{"compound": "ZnPdCaGe2", "space_group": "I-4m2", "method": "r²SCAN", "formation enthalpy [eV/atom]": -0.6}
{"compound": "InZn2Rh", "space_group": "I-4m2", "method": "r²SCAN", "formation enthalpy [eV/atom]": -0.3}
{"compound": "Al12Ir7La2", "space_group": "P-6", "method": "r²SCAN", "formation enthalpy [eV/atom]": -0.9}
{"compound": "Rh2YP2", "space_group": "P4/nmm", "method": "r²SCAN", "formation enthalpy [eV/atom]": -1.2}
{"compound": "RuNb2Si2", "space_group": "C2/m", "method": "r²SCAN", "formation enthalpy [eV/atom]": -0.7}
{"compound": "Sc5Rh6Sn", "space_group": "Immm", "method": "r²SCAN", "formation enthalpy [eV/atom]": -1.0}
{"compound": "Al2Cu2Pd2TiZr", "space_group": "P-4m2", "method": "r²SCAN", "formation enthalpy [eV/atom]": -0.6}
{"compound": "CaRuPd2Ga4", "space_group": "R-3m", "method": "r²SCAN", "formation enthalpy [eV/atom]": -0.6}
{"compound": "Sr2PbSe3", "space_group": "Immm", "method": "r2SCAN+rVV10", "formation enthalpy [eV/atom]": -1.8}
{"compound": "Ir2Ti3Si3", "space_group": "Cmcm", "method": "r²SCAN", "formation enthalpy [eV/atom]": -0.9}
{"compound": "Pt6NpB2", "space_group": "P6/mmm", "method": "r²SCAN", "formation enthalpy [eV/atom]": -0.7}
{"compound": "Bi4Sb3Te", "space_group": "Pm", "method": "r2SCAN+rVV10", "formation enthalpy [eV/atom]": 0.0}
{"compound": "C10H8CdN6S2", "space_group": "Cmce", "method": "r2SCAN+rVV10", "formation enthalpy [eV/atom]": 0.0}
{"compound": "CuGe13Si17P", "space_group": "Pm", "method": "r²SCAN", "formation enthalpy [eV/atom]": 0.0}
{"compound": "MnRu4Al3", "space_group": "P4/mmm", "method": "r²SCAN", "formation enthalpy [eV/atom]": -0.6}
{"compound": "CuC2O4·3H2O", "space_group": "Pcca", "method": "r2SCAN+U+rVV10", "formation enthalpy [eV/atom]": -1.1}
{"compound": "NpO5As", "space_group": "C2/c", "method": "r²SCAN", "formation enthalpy [eV/atom]": -2.3}
{"compound": "Cr5CsTe8", "space_group": "C2/m", "method": "r2SCAN+rVV10", "formation enthalpy [eV/atom]": -0.6}
{"compound": "Rb2CsOCl", "space_group": "Amm2", "method": "r2SCAN+rVV10", "formation enthalpy [eV/atom]": -1.6}
{"compound": "IrFe2Ba3O9", "space_group": "P-3m1", "method": "r2SCAN+U", "formation enthalpy [eV/atom]": -2.2}
{"compound": "GaMgCaBa", "space_group": "F-43m", "method": "r²SCAN", "formation enthalpy [eV/atom]": -0.2}
{"compound": "RhAgO3", "space_group": "Pmma", "method": "r²SCAN", "formation enthalpy [eV/atom]": -0.6}
{"compound": "AuSb2H4F16", "space_group": "P-1", "method": "r2SCAN+rVV10", "formation enthalpy [eV/atom]": -2.0}
{"compound": "K2La2SnS6", "space_group": "C2/m", "method": "r2SCAN+rVV10", "formation enthalpy [eV/atom]": -1.7}